Calculated properties

r²SCAN-D4//ωB97X-D3(BJ) gives the gas-phase dissociation GeCl3(NHtBu) → GeCl3 + NHtBu (remark: not checked against measurements) a D_0 of 3.07 eV. CCSD(T)//ωB97X-D3(BJ) predicts that the dissociation of InH2F into InH2 and F in the gas phase (remark: not checked against measurements) has a D_0 of 5.13 eV. CCSD(T)//ωB97X-D3(BJ) predicts that the dissociation of gaseous Sc(SH)3 into Sc(SH)2 and SH (remark: not checked against measurements) has a D_0 of 4.06 eV. CCSD(T)//ωB97X-D3(BJ) gives the gas-phase dissociation VI2 → VI + I (remark: not checked against measurements) a D_0 of 3.42 eV. PBE0-D3(BJ)//ωB97X-D3(BJ) gives the gas-phase dissociation CuCp(OH2) → Cu(OH2) + Cp (remark: not checked against measurements) a D_0 of 2.81 eV. r²SCAN-D4//ωB97X-D3(BJ) predicts that the Be + O dissociation channel of the isolated BeO molecule (remark: not checked against measurements) has a D_0 of 4.72 eV. B2GP-PLYP-D3(BJ)//ωB97X-D3(BJ) gives the gas-phase dissociation W(N2) → W + N2 (remark: not checked against measurements; includes a large, rough spin-orbit shift; a ground state's spin is unsure) a D_0 of 0.73 eV. B2GP-PLYP-D3(BJ)//ωB97X-D3(BJ) predicts that the dissociation of BH3 into BH2 and H in the gas phase (remark: not checked against measurements) has a D_0 of 4.41 eV. ωB97M-V//ωB97X-D3(BJ) predicts that the gas-phase dissociation ZrCl4(SMe2) → ZrCl3(SMe2) + Cl (remark: not checked against measurements) has a D_0 of 4.69 eV. r²SCAN-D4//ωB97X-D3(BJ) predicts that the gas-phase dissociation SnF4(py) → SnF4 + pyridine (py: pyridine) (remark: not checked against measurements) has a D_0 of 1.36 eV. B2GP-PLYP-D3(BJ)//ωB97X-D3(BJ) predicts that the dissociation of gaseous TiCl2(OH) into TiCl2 and OH (remark: not checked against measurements) has a D_0 of 4.95 eV. CCSD(T)//ωB97X-D3(BJ) gives the gas-phase dissociation (SiMeCl2)2 → SiMeCl2 + SiMeCl2 (parent molecule: 1,1,2,2-tetrachloro-1,2-dimethyldisilane) (remark: not checked against measurements) a D_0 of 3.43 eV. ωB97M-V//ωB97X-D3(BJ) gives the gas-phase dissociation ZnEt2(NHMe2) → ZnEt2 + HNMe2 (remark: not checked against measurements) a D_0 of 0.45 eV. PBE0-D3(BJ)//ωB97X-D3(BJ) gives the Ge + S dissociation channel of the isolated GeS molecule (remark: not checked against measurements; an atom's spin-orbit lowering may be too small) a D_0 of 5.56 eV. ωB97M-V//ωB97X-D3(BJ) gives Ru(NH2)(g) dissociating to Ru(g) and NH2(g) (remark: not checked against measurements; an atom's spin-orbit lowering may be too small) a D_0 of 2.82 eV. ωB97M-V//ωB97X-D3(BJ) gives the gas-phase dissociation TeH(OSiMe3) → Te(OSiMe3) + H (remark: not checked against measurements) a D_0 of 2.56 eV. CCSD(T)//ωB97X-D3(BJ) predicts that the CH2OH + CH2OH dissociation channel of the isolated HOCH2CH2OH molecule (parent molecule: ethylene glycol) (remark: not checked against measurements) has a D_0 of 3.60 eV. CCSD(T)//ωB97X-D3(BJ) predicts that the dissociation of BO2 into BO and O in the gas phase (remark: not checked against measurements) has a D_0 of 5.42 eV. PBE0-D3(BJ)//ωB97X-D3(BJ) predicts that the gas-phase dissociation GeCl2(NMe2)2 → GeCl2(NMe2) + NMe2 (remark: not checked against measurements) has a D_0 of 2.81 eV. CCSD(T)//ωB97X-D3(BJ) gives the gas-phase dissociation SnMe(OMe) → Sn(OMe) + CH3 (remark: not checked against measurements) a D_0 of 2.49 eV. B2GP-PLYP-D3(BJ)//ωB97X-D3(BJ) gives the dissociation of CClBr2I into CBr2I and Cl in the gas phase (remark: not checked against measurements) a D_0 of 2.82 eV. r²SCAN-D4//ωB97X-D3(BJ) predicts that the dissociation of gaseous ZrCl(OH)2 into ZrCl(OH) and OH (remark: not checked against measurements; a ground state's spin is unsure) has a D_0 of 5.58 eV. PBE0-D3(BJ)//ωB97X-D3(BJ) predicts that the gas-phase dissociation GaMe2(nPr) → GaMe2 + nPr (remark: not checked against measurements) has a D_0 of 2.93 eV. ωB97M-V//ωB97X-D3(BJ) gives the gas-phase dissociation GeCl3(NSi2H6) → GeCl3 + NSi2H6 (remark: not checked against measurements) a D_0 of 3.81 eV. B2GP-PLYP-D3(BJ)//ωB97X-D3(BJ) predicts that the dissociation of IrCl(CO) into Ir(CO) and Cl in the gas phase (remark: not checked against measurements) has a D_0 of 3.26 eV. B2GP-PLYP-D3(BJ)//ωB97X-D3(BJ) gives the gas-phase dissociation Bi(SH) → Bi + SH (remark: not checked against measurements) a D_0 of 2.26 eV. ωB97M-V//ωB97X-D3(BJ) gives the gas-phase dissociation BH(OMe) → B(OMe) + H (remark: not checked against measurements) a D_0 of 2.23 eV. B2GP-PLYP-D3(BJ)//ωB97X-D3(BJ) predicts that the gas-phase dissociation SnF4(py) → SnF3(py) + F (py: pyridine) (remark: not checked against measurements) has a D_0 of 4.78 eV. PBE0-D3(BJ)//ωB97X-D3(BJ) predicts that the gas-phase dissociation TiCl3(OPh) → TiCl3 + OPh (remark: not checked against measurements) has a D_0 of 3.17 eV. B2GP-PLYP-D3(BJ)//ωB97X-D3(BJ) predicts that the gas-phase dissociation Ru(allyl)(cod) → Ru(allyl) + cod (cod: 1,5-cyclooctadiene) (remark: not checked against measurements) has a D_0 of 3.32 eV. B2GP-PLYP-D3(BJ)//ωB97X-D3(BJ) predicts that the gas-phase dissociation Si(NHSiMe3) → Si + NHSiMe3 (remark: not checked against measurements) has a D_0 of 4.62 eV. ωB97M-V//ωB97X-D3(BJ) predicts that the gas-phase dissociation Mo(CO)(PMe3) → Mo(PMe3) + CO (remark: not checked against measurements; far from the other functionals; a ground state's spin is unsure) has a D_0 of 1.40 eV.